| crystal | symmetry | case | theory | remark | result |
|---|---|---|---|---|---|
| KLi2F3 | I4/mmm | point defect V_F^{0} (4-fold site), 54-atom cell, from the pure elements | r2SCAN+D3(BJ) | - | formation enthalpy 7.22 eV |
| Y4As2SbBi | P2/m | - | PET-OMat-S (machine-learned potential) | - | average volume per atom 27.6 A^3/atom |
| Ta3W2Ru | P4/mmm | - | PBEsol | - | elastic constant C33 439.1 GPa; elastic constant C44 88.17 GPa; ν_H 0.335; v_L (polycrystal) 4.822 km/s; v_t (polycrystal) 2.402 km/s; Debye temperature Θ_D from the average sound velocity 317.1 K |
| Ir2AuZn3 | C2/m | point defect Ga_Zn (8-fold site), 1 in 12 | PBEsol | - | ΔE_sub -0.34 eV |
| CrMn2Ni | P4/mmm | V substituting for Cr, 1 in 8 | SevenNet-l3i5 (machine-learned potential) | doubtful: it relaxed to a cell whose proportions differ from the given one's by over 8% | ΔE_sub -0.12 eV |
| C11b molybdenum digermanide | - | - | HSE12 | - | density of states N(E) averaged over approximately E_F ± 0.4 eV 0.076 states/eV per atom |
| TiAg2Al | - | (110) slab, about 8 Å thick | WC | - | maximum spin magnetic moment on a single atom 1.196 Bohr magnetons |
| strontium tungsten oxide | C2/c | point defect Pb_Sr, 1 in 4 | AM05 | doubtful: it includes the strain energy of another functional's geometry | ΔE_sub 4.48 eV |
| HfNb2VN4 | P3m1 | point defect Vac_Nb^{0} (site 1 of 2), 32-atom cell, from the pure elements | MACE-MPA-0 (machine-learned potential) | - | formation enthalpy 2.15 eV |
| Zr3Ir2NiZnAl2 | Amm2 | - | r2SCAN | - | a-axis length 3.367 Å; b-axis lattice constant 12.36 Å; lattice parameter c 7.211 Å; density ρ 9.251 g/cm3; ⟨d_NN⟩ 2.615 Å; minimum interatomic distance 2.438 Å |
| Pb7S2Se2Te3 | P-1 | - | PBEsol | doubtful: it relaxed to a cell whose proportions differ from the given one's by over 8% | hole conductivity effective mass (directional harmonic mean) 0.101 mₑ; Voigt–Reuss–Hill shear modulus 28.58 GPa; VRH Young's modulus 71.97 GPa; ν_H 0.259; v_L (polycrystal) 3.270 km/s |
| AgCuAu2Sn2 | Cmme | (110) facet, 8.0 Å film | r2SCAN+SOC | - | calculated E_g 0.00 eV |